compound, space group, system, experiment, method, remark, result
Co3Ni2, #12, -, "Co0.6Ni0.4 (alloy, Fm-3m): saturation moment per atom = 1.33 μB", r2SCAN+rVV10, -, net magnetic moment μ 1.36 μB per atom
TiWO5, Pmc21, -, -, TPSS, -, calculated minimum direct band gap 0.925 eV
CrFe3O6, #146, -, -, PBE+U, -, atomic volume 10.4 Å³/atom
WSiC2, #156, -, -, r²SCAN, -, average DOS within approximately ±0.2 eV of the Fermi level 0.348 states/eV per atom
FeZnSi2O6, #15, -, -, r²SCAN, -, maximum atom-resolved spin moment 3.670 Bohr magnetons
WGeO4, P213, -, -, PET-OMat-S (machine-learned potential), -, ΔE relative to Pnna 102.6 meV atom⁻¹
ZrPtS4, #10, -, -, PET-MAD-S 1.6+D3(BJ) (machine-learned potential), -, Hill-averaged shear modulus GH 24.64 GPa; VRH Young's modulus 60.91 GPa; νH 0.236
HfZrN2, #123, at the lattice parameters of HfTiN2, -, RPBE, -, average DOS within approximately ±0.2 eV of the Fermi level 0.291 states/eV per atom; mean Fermi velocity ⟨vF⟩ 10.51 10⁵ m/s
HfTi5C3N3, #8, -, -, vdW-DF-cx, -, average DOS within approximately ±0.4 eV of the Fermi level 0.306 states/eV per atom
W2CrOsO12, #44, -, -, PET-OMat-S (machine-learned potential), without LO-TO splitting, maximum zone-center phonon frequency (no LO-TO splitting) 967 cm⁻¹
Fe7Co4Pt3, #123, at the lattice parameters of Fe7Co4Mn3, -, GGA-PBE, -, average nearest-neighbor distance 2.439 Å; mean Pt-site bond distance (CN = 14) 2.721 Å
VNiGe2Si2, F222, -, -, GGA-PBE, -, density ρ 6.182 g/cc; average nearest-neighbor distance 2.639 Å; a-axis length 4.571 Å; lattice constant b 7.990 Å; c-axis length 9.150 Å; mean V-site bond distance (CN = 10) 2.647 Å